DFT results

Ga₂Al₂N₃As [Pmm2, #25] / PBEsol / energy of formation: -0.62 eV/atom
wurtzite BP [P63mc] / vdW-DF3-opt2 / energy of formation: -0.43 eV/atom; vs experiment: BP (cubic, F-43m): formation enthalpy -29 kcal/mol (295 K, from violet phosphorus)
InGaB₄N₆ [Cm, #8] / PET-OMat-S (machine-learned potential) / energy of formation: -0.59 eV/atom
AlGeTe3 [P-31m] / optB86b-vdW / energy of formation: -0.24 eV/atom
BeCu₂SiSe₄ [I-42m, #121] / r2SCAN / energy of formation: -0.48 eV/atom
CdGaF₆ [R-3, #148] / LDA (remark: doubtful: it includes the strain energy of another functional's geometry) / energy of formation: -2.19 eV/atom
TaRuNiZn [F-43m, #216] / RPA@r²SCAN / energy of formation: -0.27 eV/atom
Ti2PdSi2 [Immm] / PBEsol / energy of formation: -0.82 eV/atom
zinc metagermanate [Pmma, #51] / rVV10 / energy of formation: -1.62 eV/atom
K₃TaTe₄ [I-43m, #217] / PET-OMat-S (machine-learned potential) / energy of formation: -0.78 eV/atom
MnVCo₆Ga₄ [C2/m, #12] / r²SCAN+rVV10 (remark: doubtful) / energy of formation: -0.25 eV/atom
Cs₂PoI₆ [I4/m, #87] / r2SCAN / energy of formation: -1.18 eV/atom
Hf₂Ru [P-3m1, #164] / AM05 (remark: doubtful: it includes the strain energy of another functional's geometry) / energy of formation: -0.31 eV/atom
In₂Ga₃P₃Bi₂ [R3m, #160] / PBEsol / energy of formation: -0.05 eV/atom
Mg₂Pd₃Sb [P-3m1, #164] / r²SCAN+SOC / energy of formation: -0.65 eV/atom
RbMgBiBr₆ [P312, #149] / PET-OMat-S (machine-learned potential) / energy of formation: -1.39 eV/atom